Task: estimate the HSE06 on r²SCAN geometries result for an O atom (bonded to 2 In and 2 Ga; 3.70 Å from the defect) at interstitial H (charge -1; as a hydroxyl; nearest metals Ga at 2.4 Å, Ga at 2.5 Å, Ga at 2.6 Å, Ga at 2.6 Å and In at 2.8 Å) in amorphous In-Ga oxide (In:Ga = 1:2) (remark: such values missed their lab check; a learned potential made the glass; metals trap two of the electrons, and in HSE06 such forms are almost never as stable as charge +1; includes a lasting rearrangement of the glass).
Answer: nuclear quadrupole coupling constant C_Q of ¹⁷O -2.85 MHz

Q: What does HSE06//r²SCAN+rVV10 give for a single Zr adatom on monolayer WS2 (remark: the same calculation in r2SCAN+rVV10 missed its lab check on barriers; the adatom is metastable, as it's lower once it enters or rearranges the surface)?
A: The ΔE_hop, easy direction is 0.507 eV.

Q: What does r2SCAN give for Fe in an interstitial position (Fe_i) in ordered ZnSe0.25S0.75 (P-43m, no. 215) (atomically ordered alloy) (remark: a lower state may be missing)?
A: The no. of unpaired electrons for defect charge +3 is 5, the no. of unpaired electrons for defect charge +2 is 4, the no. of unpaired electrons for defect charge +1 is 3, the no. of unpaired electrons for defect charge 0 is 2, the local magnetic moment on the Fe atom in charge state +3, within its PAW sphere is 3.59 μ_B and the local magnetic moment on the Fe atom in charge state +2, within its PAW sphere is 3.30 μ_B.

Task: estimate the r²SCAN+rVV10 result for ZrO2 with the monoclinic P21/c structure and dual cation substitution by Ba (6.25%) and Nb (12.5%) (0 GPa, Zr26Nb4Ba2O64 quasirandom supercell, single configuration).
Answer: calculated density 5.890 g/cc and effective polar phonon frequency 312 cm^-1

Q: What does LAK with a full core hole on r²SCAN geometries give for an O atom (neighbours Ga at 1.85 Å (which has 5 O), Zn at 2.15 Å (4 O), In at 2.23 Å (6 O), In at 2.25 Å (5 O); 2.44 Å from the defect) at an O vacancy (charge +2; the missing O was bonded to 2 In and 1 Ga; nearest metals Ga at 2.3 Å, In at 2.5 Å, Zn at 2.6 Å, In at 2.9 Å and Zn at 3.2 Å) in melt-quenched amorphous InGaZnO4 (quench rate 3 K/ps) (broadening width 1 eV, energies corrected to reproduce the experimental peak in ZnO) (remark: such values missed their lab check; a learned potential made the glass; includes a lasting rearrangement of the glass)?
A: The oxygen K-edge XAS onset (0.25 Mb cross-section threshold) is 531.83 eV, the spectral centroid Ec of the oxygen K-edge absorption in the range 528 to 548 eV is 538.47 eV, the O K-edge XANES peak energy (peak 1 of 3) is 533.6 eV, the absorption peak position E_peak at the O K edge (peak 2 of 3) is 538.2 eV and the energy of the 3rd of 3 absorption maxima at the oxygen K edge is 543.8 eV.

Task: estimate the r2SCAN result for an extra Ag atom in amorphous Al3O3N (charge +2, Fermi level at mid-gap, mean over cells' lowest sites) (remark: not checked against measurements; a learned potential made the glass; charge or spin leaves the guest in some cells).
Answer: E_sol vs. bulk Ag 3.33 eV and solution energy relative to a free Ag atom 0.46 eV

Q: What does r²SCAN+rVV10 give for yttrium-doped wurtzite ZnO (12.5% of the cation sites) with 6.25% compensating cation vacancies (zero stress, one Zn39Y6O48 special quasirandom structure (SQS), single-domain) (remark: not checked against measurements)?
A: The C11 is 161 GPa, the C12 is 102 GPa, the C13 is 89 GPa, the C33 is 182 GPa and the C44 is 31 GPa.

Q: What does finite-field PBEsol give for those unreacted Si-H bonds that were held in place (4 per cell) around the step O-H* + Hf(NEtMe)4 → O-Hf(NEtMe)3* + HNEtMe on Si(100)-(2×1), with one OH and one H on each dimer, and every OH on the same side of the row (1.2 nm² cell) (remark: not checked against measurements; each bond is taken as a local mode)?
A: The ΣI_IR of their stretches (before the step, E ∥ surface normal) is 57 km/mol.